DFT results

At the r²SCAN+rVV10 level, orthorhombic Cd2Sr2NaSb3 in No. 62 shows an electron DOS mass mde of 0.38 m₀, a 300 K effective density of conduction-band states NC of 5.9e+18 cm⁻³, a CB1–CB2 separation of 0.19 eV, an effective mass of holes of 0.35 m₀, a DOS effective mass m*_DOS (holes) of 0.56 m₀ and a hole effective density of states (Nv) at 300 K of 1.1e+19 cm⁻³.
According to r²SCAN+rVV10, tetragonal GdTeCl in No. 129 has an electron DOS mass mde of 0.49 m₀, a 300 K effective density of conduction-band states NC of 8.7e+18 cm⁻³, a separation between the lowest conduction band and the next one of the same spin of 0.47 eV, an effective mass of holes of 0.51 m₀, a DOS effective mass m*_DOS (holes) of 1.2 m₀ and a hole effective density of states (Nv) at 300 K of 3.3e+19 cm⁻³.